We ran ωB97M-V//ωB97X-D3(BJ) on the gas-phase dissociative electron attachment e⁻ + NbF5(NCMe) → NbF5⁻ + MeCN (NCMe: acetonitrile) (remark: not checked against measurements) and found that its thermochemical threshold E_th(0 K) is -1.10 eV.

We ran HSE06 on N on the P site neighboring O on the P site (NP–OP) in zinc-blende gallium(III) phosphide (charge 0, spin 1/2, about Cs symmetry, nucleus: P with 4 Ga at 2.35 to 2.38 Å, 5.51 Å from the atom with the most spin) (remark: the isotropic part lacks core polarization) and found that its ³¹P Fermi contact hyperfine constant is 39.2 MHz and its ³¹P anisotropic hyperfine coupling constant b (A∥ = a + 2b) is 4.09 MHz.

When Sc on Ru's site in Ru (P63/mmc) is calculated with optB86b-vdW on r²SCAN geometries (remark: not checked against measurements), the heat of solution of Sc from bulk scandium is -0.38 eV.

We ran harmonic transition-state theory on r²SCAN+rVV10//rev-vdW-DF2 on CoAl(110), Al/Co-terminated: SiC* → C* + Si* (remark: the same calculation in rev-vdW-DF2 missed its lab check on barriers; the slab's lower magnetic state isn't used) and found that its log10 of the reverse reaction rate per site in s⁻¹ at unit coverages and 300 °C is 1.9.